Calculated properties

Mg6FeGa2 in P-62m by r2SCAN + spin-orbit coupling → orbital magnetic moment of iron with spins along c 0.075 μ_B, m_orb(Fe) for M ∥ a 0.073 μ_B
FeAuSn2 in P-3m1 by r2SCAN + spin-orbit coupling → iron orbital moment m_orb for the [−0.23 −0.45 1] spin direction 0.077 μ_B, gold orbital moment m_orb for the [−0.23 −0.45 1] spin direction 0.002 μ_B
C2H7GdO8S in P-1 by r2SCAN + spin-orbit coupling → gadolinium orbital moment m_orb for the [−0.18 1 0.10] spin direction 0.014 μ_B, gadolinium orbital moment m_orb for the [0.66 0.60 1] spin direction 0.014 μ_B
Ti3FeCo2 in P4/mmm by r2SCAN + spin-orbit coupling → orbital magnetic moment of iron with spins along c 0.024 μ_B, m_orb(Fe) for M ∥ a 0.024 μ_B
TlCrSnCl6 in P312 by r2SCAN + spin-orbit coupling → chromium orbital moment m_orb for the [0 1 −0.03] spin direction -0.019 μ_B, Cr orbital moment for magnetization along [210] -0.019 μ_B
YMnAl2 in Cmcm by r2SCAN + spin-orbit coupling → m_orb(Y) for M ∥ a -0.007 μ_B, m_orb(Mn) for M ∥ a 0.013 μ_B, Y orbital moment for magnetization along the b axis -0.005 μ_B, Mn orbital moment for magnetization along the b axis 0.012 μ_B
NiPt4Al in Cmmm by r2SCAN + spin-orbit coupling → m_orb(Ni) for M ∥ a -0.010 μ_B, orbital magnetic moment of nickel with spins along c -0.023 μ_B
Y2NbMnSi2 in P-4m2 by r2SCAN + spin-orbit coupling → orbital magnetic moment of yttrium with spins along c -0.005 μ_B, orbital magnetic moment of manganese with spins along c 0.015 μ_B, m_orb(Y) for M ∥ a -0.004 μ_B, m_orb(Mn) for M ∥ a 0.006 μ_B
VFeZn2 in I4/mmm by r2SCAN + spin-orbit coupling → orbital magnetic moment of iron with spins along c 0.047 μ_B, m_orb(Fe) for M ∥ a 0.043 μ_B
Nb3Mn3Ge2Si in P-62m by r2SCAN + spin-orbit coupling → orbital magnetic moment of niobium with spins along c -0.004 μ_B, orbital magnetic moment of manganese with spins along c 0.024 μ_B, orbital magnetic moment of silicon with spins along c -0.001 μ_B, Mn orbital moment for magnetization along the b axis 0.021 μ_B, Si orbital moment for magnetization along the b axis -0.003 μ_B
GaCr3VTe8 in R3m by r2SCAN + spin-orbit coupling → orbital magnetic moment of chromium with spins along c 0.018 μ_B, m_orb(Cr) for M ∥ a 0.017 μ_B
Gd2Ge2O7 in C2/m by r2SCAN + spin-orbit coupling → gadolinium orbital moment m_orb for the [−0.08 0 1] spin direction 0.016 μ_B, Gd orbital moment for magnetization along the b axis 0.015 μ_B
HfVAl2 in P4/mmm by r2SCAN + spin-orbit coupling → m_orb(Hf) for M ∥ a -0.021 μ_B
FePt2Cu2 in C2/m by r2SCAN + spin-orbit coupling → Fe orbital moment for magnetization along the b axis 0.050 μ_B, Pt orbital moment for magnetization along the b axis 0.062 μ_B, Cu orbital moment for magnetization along the b axis -0.001 μ_B, iron orbital moment m_orb for the [1 0 0.86] spin direction 0.075 μ_B, platinum orbital moment m_orb for the [1 0 0.86] spin direction 0.068 μ_B, copper orbital moment m_orb for the [1 0 0.86] spin direction -0.003 μ_B
Cs2CrI2Cl2 in Cmce by r2SCAN + spin-orbit coupling → Cr orbital moment for magnetization along the b axis 0.008 μ_B, I orbital moment for magnetization along the b axis 0.012 μ_B, orbital magnetic moment of chromium with spins along c 0.008 μ_B, orbital magnetic moment of iodine with spins along c 0.012 μ_B
CaMnGe3 in P6_3/mmc by r2SCAN + spin-orbit coupling → orbital magnetic moment of manganese with spins along c 0.016 μ_B, m_orb(Mn) for M ∥ a 0.021 μ_B